First-principles data

Within r²SCAN+rVV10, the etch step (*Ge)2(*GeH)Ge• + NF3(g) → (*Ge)2(*GeH)GeF + NF2(g) (the dangling bond taking F from NF3) on Ge(100)-(2×1), with one H on each dimer atom (1.28 nm² cell) is found to have a d(Ge–F) of the new bond in the product of 1.77 Å.